DFT results

DFT (r2SCAN) run on Ga4AlSbAs4 (Cm) finished: average distance from Sb to its 4 nearest neighbors = 2.610 Å, average distance from As to its 4 nearest neighbors = 2.468 Å
DFT-PBEsol run on AlInGa2Sb2As2 (Pm) finished: average distance from Sb to its 4 nearest neighbors = 2.679 Å, average distance from As to its 4 nearest neighbors = 2.526 Å
DFT (r2SCAN) run on GaAl3PSb3 (Pm) finished: average distance from Sb to its 4 nearest neighbors = 2.649 Å
DFT-PBE run on GaAl3PSb2As (Pm) finished: average distance from Sb to its 4 nearest neighbors = 2.636 Å, average distance from As to its 4 nearest neighbors = 2.532 Å
DFT-PBEsol run on GaAl5Sb5As (Pm) finished: average distance from Sb to its 4 nearest neighbors = 2.657 Å, average distance from As to its 4 nearest neighbors = 2.525 Å
DFT (r2SCAN) run on In2Al8P5SbAs4 (Cm) finished: average distance from Sb to its 4 nearest neighbors = 2.632 Å, average distance from As to its 4 nearest neighbors = 2.491 Å
DFT-PBE run on Al6P3Sb2As (C2) finished: average distance from Sb to its 4 nearest neighbors = 2.629 Å, average distance from As to its 4 nearest neighbors = 2.478 Å
DFT-PBEsol run on InGaPSb (Cm) finished: average distance from Sb to its 4 nearest neighbors = 2.711 Å
DFT-PBE run on Ga2B2Sb3P (Fmm2) finished: average distance from Sb to its 4 nearest neighbors = 2.494 Å
DFT-PBE run on Pt3PdBi3Sb5 (P1) finished: average distance from Sb to its 4 nearest neighbors = 2.773 Å